Calculated properties

Compound	Space group	Case	Functional	Remark	Result
tetragonal LiCuF2	P4/mmm	-	optB88-vdW	doubtful: it relaxed to a cell whose proportions differ from the given one's by over 8%	D(E) averaged from about 0.2 eV below to about 0.2 eV above EF 0.234 states/eV per atom; mean Fermi velocity ⟨vF⟩ 1.952 10⁵ m/s
B2 TiCu	Pm-3m	-	revTPSS	-	D(E) averaged from about 0.2 eV below to about 0.2 eV above EF 0.713 states/eV per atom; mean Fermi velocity ⟨vF⟩ 3.241 10⁵ m/s; spin polarization near the Fermi level -9.34 %; maximum site-projected spin moment 0.611 μ_B
cubic LiRhGa2	Fm-3m	-	GGA-PBEsol	-	D(E) averaged from about 0.2 eV below to about 0.2 eV above EF 0.376 states/eV per atom; mean Fermi velocity ⟨vF⟩ 8.403 10⁵ m/s; directionally averaged bare plasma frequency 7.439 eV; mean ρ0 × λ over crystal directions 8.004 10⁻¹⁶ Ω m²
hexagonal MoNbN2	P-6m2	-	rSCAN	-	D(E) averaged from about 0.2 eV below to about 0.2 eV above EF 0.476 states/eV per atom; mean Fermi velocity ⟨vF⟩ 3.842 10⁵ m/s
monoclinic Au2In3	C2/m	lattice fixed to that of Cu2In3	r²SCAN+rVV10	-	D(E) averaged from about 0.2 eV below to about 0.2 eV above EF 0.313 states/eV per atom
SnSeTe	-	sheet	WC	-	D(E) averaged from about 0.2 eV below to about 0.2 eV above EF 0.339 states/eV per atom
half-Heusler LiInSn	F-43m	-	GGA-PBE	doubtful	D(E) averaged from about 0.2 eV below to about 0.2 eV above EF 0.072 states/eV per atom
monoclinic Pt4GeSi3	Pm	-	revTPSS	-	D(E) averaged from about 0.2 eV below to about 0.2 eV above EF 0.233 states/eV per atom
orthorhombic Pt3Pd	Cmmm	[100] axis strained by +1%, remaining dimensions unchanged	GGA-PBEsol	-	D(E) averaged from about 0.2 eV below to about 0.2 eV above EF 1.842 states/eV per atom; E(ε) − E(0) 1.434 meV atom⁻¹; uniaxial tensile stress (negative in compression) 3.361 GPa
monoclinic Sb4Bi3Br3	C2/m	at 2 GPa	GGA-PBEsol	doubtful	D(E) averaged from about 0.2 eV below to about 0.2 eV above EF 0.411 states/eV per atom
B1 HfC	-	-3% uniaxial deformation along [001]	GGA-PBEsol	-	D(E) averaged from about 0.2 eV below to about 0.2 eV above EF 0.138 states/eV per atom; E(ε) − E(0) 19.16 meV atom⁻¹; uniaxial tensile stress (negative in compression) -17.60 GPa
monoclinic Ca2Ag3Ga3	Pm	+3% equibiaxial strain in (010), other strain components zero	GGA-PBEsol	-	D(E) averaged from about 0.2 eV below to about 0.2 eV above EF 0.493 states/eV per atom